DFT results

* underdense amorphous InGaZnO4 of density 5.24 g/cm³, In atom (neighbours O at 2.05, 2.17, 2.18, 2.19, 2.29 and 2.60 Å; nearest metal Zn at 3.14 Å; 4.47 Å from the defect) at an O vacancy (charge +1; the missing O was bonded to 2 Ga and 1 Zn; nearest metals Ga at 1.8 Å, Ga at 1.8 Å, Zn at 2.2 Å, Ga at 3.2 Å and In at 3.4 Å): r2SCAN (remark: not checked against measurements; a learned potential made the glass; this method's Ga and In couplings were 30 to 70% too small in two measured radicals; the isotropic part lacks core polarization; this form is never the stable one in HSE06) isotropic ¹¹⁵In hyperfine coupling 93.3 MHz, principal ¹¹⁵In hyperfine value (smallest in size) 90.8 MHz, principal ¹¹⁵In hyperfine value (middle in size) 91.0 MHz, principal ¹¹⁵In hyperfine value (largest in size) 98.0 MHz